At the r2SCAN with semicore states level, an O atom (bonded to 2 Ga and 1 Zn at 1.82 to 2.07 Å) in amorphous gallium zinc oxide with an atomic Ga:Zn ratio of 5:1 (melt-quench model no. 6, without defects) (remark: such values missed their lab check; a learned potential made the glass) shows a quadrupole coupling C_Q of ¹⁷O of -7.05 MHz.
At the LAK on r2SCAN geometries level, an O atom (bonded to 3 Ga; 2.72 Å from the defect) at an O vacancy (charge 0; the missing O was bonded to 3 Ga; nearest metals Ga at 1.4 Å, Ga at 1.8 Å, Ga at 2.2 Å, Ga at 2.8 Å and Ga at 3.0 Å) in am-Ga2O3 (remark: such values missed their lab check; a learned potential made the glass) shows a quadrupole coupling C_Q of ¹⁷O of 4.70 MHz.
At the LAK on r2SCAN geometries level, an O atom (bonded to 1 In, 1 Ga and 1 Zn; 2.83 Å from the defect) at an O vacancy holding two H (charge +2; as one H on metal and a hydroxyl; the missing O was bonded to 4 Zn; nearest metals Zn at 1.9 Å, Zn at 1.9 Å, Zn at 2.0 Å, Zn at 2.0 Å and Ga at 3.6 Å) in amorphous In-Ga-Zn oxide (In:Ga:Zn = 5:1:6) (remark: such values missed their lab check; a learned potential made the glass) shows a quadrupole coupling C_Q of ¹⁷O of 4.47 MHz.
At the HSE06 on r2SCAN geometries level, an O atom (bonded to 3 In and 1 Ga; 3.80 Å from the defect) at interstitial H (charge -1; as H on metal; nearest metals In at 1.8 Å, Ga at 1.9 Å, In at 2.5 Å, Zn at 2.6 Å and In at 3.2 Å) in amorphous indium gallium zinc oxide with an atomic ratio of In:Ga:Zn = 2:3:1 (remark: such values missed their lab check; a learned potential made the glass; usually not the lowest form at this charge) shows a quadrupole coupling C_Q of ¹⁷O of 2.68 MHz.
At the r2SCAN level, an O atom (bonded to 2 In and 1 Ga; 3.90 Å from the defect) at interstitial H (charge -1; as a hydroxyl; nearest metals Ga at 2.3 Å, Ga at 2.4 Å, In at 2.8 Å, In at 3.0 Å and In at 3.1 Å) in amorphous In-Ga oxide (In:Ga = 3:1) (remark: such values missed their lab check; a learned potential made the glass; it may ionize in a larger cell; metals trap two of the electrons, and in HSE06 such forms are almost never as stable as charge +1) shows a quadrupole coupling C_Q of ¹⁷O of 4.05 MHz and a field-gradient asymmetry η of 0.47.
According to r2SCAN, an O atom (bonded to 3 In and 1 Ga; 2.88 Å from the defect) at interstitial H (charge -1; as a hydroxyl; nearest metals In at 2.6 Å, Zn at 2.6 Å, Zn at 2.6 Å, In at 2.7 Å and In at 2.8 Å) in amorphous In-Ga-Zn oxide (In:Ga:Zn = 2:1:2) (remark: such values missed their lab check; a learned potential made the glass; it may ionize in a larger cell; metals trap two of the electrons, and in HSE06 such forms are almost never as stable as charge +1) has a quadrupole coupling C_Q of ¹⁷O of 1.51 MHz and a field-gradient asymmetry η of 0.28.
According to HSE06 on r2SCAN geometries, an O atom (bonded to 2 In, 1 Ga and 1 Zn; 2.79 Å from the defect) at an O vacancy with one H 3.7 Å away (charge -1; as H on metal; the missing O was bonded to 4 In; the metals nearest to the vacant site are Ga at 1.7 Å, In at 1.7 Å, In at 1.8 Å, In at 3.2 Å and Zn at 3.6 Å) in amorphous indium gallium zinc oxide with an atomic ratio of In:Ga:Zn = 4:1:1 (remark: such values missed their lab check; a learned potential made the glass; it may ionize in a larger cell; metals trap two of the electrons, and in HSE06 such forms are almost never as stable as charge +1) has a quadrupole coupling C_Q of ¹⁷O of -1.56 MHz.
At the HSE06 on r2SCAN geometries level, an O atom (bonded to 3 In; to 4 In without the defect; 1.62 Å from the defect) at interstitial H (charge -1; as a hydroxyl; nearest metals In at 2.6 Å, In at 2.7 Å, In at 2.7 Å, In at 2.8 Å and In at 2.9 Å) in am-In2O3 (remark: such values missed their lab check; a learned potential made the glass; it may ionize in a larger cell; metals trap two of the electrons, and in HSE06 such forms are almost never as stable as charge +1; includes a lasting rearrangement of the glass) shows a quadrupole coupling C_Q of ¹⁷O of 3.96 MHz.
According to LAK on r2SCAN geometries, an O atom (bonded to 3 In at 2.03 to 2.11 Å) in amorphous indium gallium zinc oxide with an atomic ratio of In:Ga:Zn = 3:1:1 (melt-quench model no. 8, without defects) (remark: such values missed their lab check; a learned potential made the glass) has a quadrupole coupling C_Q of ¹⁷O of 4.73 MHz.
According to r2SCAN, an O atom (bonded to 3 In and 1 Ga; 3.03 Å from the defect) at interstitial H (charge -1; as a hydroxyl; nearest metals In at 2.5 Å, Ga at 2.6 Å, In at 2.6 Å, In at 2.7 Å and In at 3.3 Å) in amorphous indium gallium oxide with an atomic In:Ga ratio of 2:1 (remark: such values missed their lab check; a learned potential made the glass; metals trap two of the electrons, and in HSE06 such forms are almost never as stable as charge +1) has a quadrupole coupling C_Q of ¹⁷O of 3.05 MHz and a field-gradient asymmetry η of 0.40.
At the r2SCAN level, an O atom (bonded to 1 Ga and 2 Zn; 1.94 Å from the defect) at interstitial H (charge -1; as a hydroxyl; nearest metals Zn at 2.5 Å, Zn at 2.5 Å, Zn at 2.5 Å, Zn at 2.8 Å and Ga at 3.2 Å) in amorphous indium gallium zinc oxide with an atomic ratio of In:Ga:Zn = 1:1:4 (remark: such values missed their lab check; a learned potential made the glass; it may ionize in a larger cell; metals trap two of the electrons, and in HSE06 such forms are almost never as stable as charge +1) shows a quadrupole coupling C_Q of ¹⁷O of 3.09 MHz and a field-gradient asymmetry η of 0.35.
According to r2SCAN, an O atom (bonded to 1 Ga and 2 Zn; 2.89 Å from the defect) at an O vacancy holding two H (charge +2; as one H on metal and a hydroxyl; the missing O was bonded to 1 Ga and 3 Zn; nearest metals Zn at 1.7 Å, Zn at 2.0 Å, Zn at 2.9 Å, Ga at 3.0 Å and Zn at 3.1 Å) in amorphous gallium zinc oxide with an atomic Ga:Zn ratio of 1:2 (remark: such values missed their lab check; a learned potential made the glass; includes a lasting rearrangement of the glass) has a quadrupole coupling C_Q of ¹⁷O of 5.32 MHz and a field-gradient asymmetry η of 0.22.
According to r2SCAN, an O atom (bonded to 3 In and 1 Zn; to 4 In and 1 Zn without the defect; 3.33 Å from the defect) at an O vacancy holding two H (charge +2; as one H on metal and a hydroxyl; the missing O was bonded to 2 In and 2 Zn; nearest metals In at 1.9 Å, Zn at 2.1 Å, Zn at 2.2 Å, In at 2.6 Å and Zn at 3.7 Å) in amorphous In-Ga-Zn oxide (In:Ga:Zn = 5:1:3) (remark: such values missed their lab check; a learned potential made the glass) has a quadrupole coupling C_Q of ¹⁷O of 2.97 MHz and a field-gradient asymmetry η of 0.42.
At the LAK on r2SCAN geometries level, an O atom (bonded to 3 Ga; to 4 Ga without the defect; 1.96 Å from the defect) at interstitial H (charge -1; as a hydroxyl; nearest metals Zn at 2.2 Å, Zn at 2.5 Å, Ga at 2.5 Å, Ga at 2.7 Å and Ga at 2.7 Å) in amorphous Ga-Zn oxide (Ga:Zn = 2:1) (remark: such values missed their lab check; a learned potential made the glass; the structure isn't a minimum in HSE06; metals trap two of the electrons; includes a lasting rearrangement of the glass) shows a quadrupole coupling C_Q of ¹⁷O of 3.90 MHz.
At the LAK on r2SCAN geometries level, an O atom (bonded to 1 In and 2 Ga at 1.83 to 2.11 Å) (the lower in coupling of 2 such) in amorphous indium gallium oxide with an atomic In:Ga ratio of 1:2 (melt-quench model no. 7, without defects) (remark: such values missed their lab check; a learned potential made the glass) shows a quadrupole coupling C_Q of ¹⁷O of 4.42 MHz.
At the HSE06 on r2SCAN geometries level, an O atom (bonded to 1 In, 2 Ga and 1 Zn; 2.54 Å from the defect) at interstitial H (charge -1; as H on metal; nearest metals Ga at 1.6 Å, Zn at 1.8 Å, Ga at 3.1 Å, In at 3.2 Å and Ga at 3.3 Å) in amorphous indium gallium zinc oxide with an atomic ratio of In:Ga:Zn = 1:3:2 (remark: such values missed their lab check; a learned potential made the glass; usually not the lowest form at this charge) shows a quadrupole coupling C_Q of ¹⁷O of 1.52 MHz.
According to LAK on r2SCAN geometries, an O atom (bonded to 1 Ga and 3 Zn; 2.46 Å from the defect) at an O vacancy with one H 4.0 Å away (charge -1; as H on metal; the missing O was bonded to 2 Ga and 2 Zn; the metals nearest to the vacant site are Ga at 1.3 Å, Zn at 1.8 Å, Zn at 2.0 Å, Zn at 3.1 Å and Ga at 3.6 Å) in amorphous indium gallium zinc oxide with an atomic ratio of In:Ga:Zn = 1:3:6 (remark: such values missed their lab check; a learned potential made the glass; metals trap two of the electrons, and in HSE06 such forms are almost never as stable as charge +1; includes a lasting rearrangement of the glass) has a quadrupole coupling C_Q of ¹⁷O of 1.05 MHz.
According to LAK on r2SCAN geometries, an O atom (bonded to 1 In and 3 Zn; 2.25 Å from the defect) at interstitial H (charge +1; as a hydroxyl; nearest metals Zn at 2.5 Å, Zn at 2.6 Å, Zn at 2.6 Å, Zn at 2.7 Å and Zn at 2.9 Å) in amorphous In-Zn oxide (In:Zn = 1:2) (remark: such values missed their lab check; a learned potential made the glass; the sign means little, as η is near 1) has a quadrupole coupling C_Q of ¹⁷O of -2.09 MHz.
According to LAK on r2SCAN geometries, an O atom (bonded to 1 In and 2 Ga; to 2 In and 2 Ga without the defect; 3.05 Å from the defect) at interstitial H (charge +1; as a hydroxyl; nearest metals Ga at 2.4 Å, Zn at 2.5 Å, Ga at 2.8 Å, Zn at 2.9 Å and Ga at 3.1 Å) in amorphous indium gallium zinc oxide with an atomic ratio of In:Ga:Zn = 3:2:1 (remark: such values missed their lab check; a learned potential made the glass) has a quadrupole coupling C_Q of ¹⁷O of 5.20 MHz.
At the r2SCAN level, an O atom (bonded to 2 Ga and 1 Zn; 2.54 Å from the defect) at an O vacancy holding one H (charge -1; as H on metal; the missing O was bonded to 3 Ga and 1 Zn; nearest metals Ga at 1.5 Å, Ga at 1.8 Å, Zn at 2.2 Å, Ga at 2.4 Å and Zn at 3.4 Å) in amorphous indium gallium zinc oxide with an atomic ratio of In:Ga:Zn = 1:4:1 (remark: such values missed their lab check; a learned potential made the glass; it may ionize in a larger cell; metals trap two of the electrons, and in HSE06 such forms are almost never as stable as charge +1) shows a quadrupole coupling C_Q of ¹⁷O of 5.69 MHz and a field-gradient asymmetry η of 0.65.
At the r2SCAN level, an O atom (bonded to 3 In; 3.73 Å from the defect) at an O vacancy (charge +2; the missing O was bonded to 4 In; nearest metals In at 2.1 Å, In at 2.4 Å, In at 2.4 Å, In at 2.7 Å and In at 3.6 Å) in amorphous indium gallium zinc oxide with an atomic ratio of In:Ga:Zn = 10:1:1 (remark: such values missed their lab check; a learned potential made the glass) shows a quadrupole coupling C_Q of ¹⁷O of 5.68 MHz and a field-gradient asymmetry η of 0.48.
At the r2SCAN level, an O atom (bonded to 3 Ga; 3.44 Å from the defect) at an O vacancy (charge +2; the missing O was bonded to 2 In and 2 Ga; nearest metals Ga at 1.7 Å, Ga at 2.2 Å, In at 2.5 Å, In at 2.9 Å and Ga at 3.1 Å) in amorphous In-Ga oxide (In:Ga = 1:5) (remark: such values missed their lab check; a learned potential made the glass; includes a lasting rearrangement of the glass) shows a quadrupole coupling C_Q of ¹⁷O of 6.01 MHz and a field-gradient asymmetry η of 0.13.
At the r2SCAN level, an O atom (bonded to 2 Ga and 1 Zn; 3.02 Å from the defect) at interstitial H (charge -1; as H on metal; nearest metals In at 1.7 Å, Ga at 1.8 Å, Ga at 2.5 Å, Zn at 3.1 Å and Ga at 3.4 Å) in amorphous indium gallium zinc oxide with an atomic ratio of In:Ga:Zn = 1:2:1 (remark: such values missed their lab check; a learned potential made the glass; usually not the lowest form at this charge; includes a lasting rearrangement of the glass) shows a quadrupole coupling C_Q of ¹⁷O of 5.47 MHz and a field-gradient asymmetry η of 0.40.
At the HSE06 on r2SCAN geometries level, an O atom (bonded to 1 In, 1 Ga and 2 Zn; 3.34 Å from the defect) at an O vacancy with two H 3.6 and 3.9 Å away (charge +2; as one H on metal and a hydroxyl; the missing O was bonded to 1 In and 3 Zn; the metals nearest to the vacant site are Zn at 1.7 Å, Zn at 2.2 Å, Zn at 2.2 Å, In at 2.5 Å and Zn at 3.0 Å) in amorphous indium gallium zinc oxide with an atomic ratio of In:Ga:Zn = 2:1:3 (remark: such values missed their lab check; a learned potential made the glass) shows a quadrupole coupling C_Q of ¹⁷O of 4.29 MHz.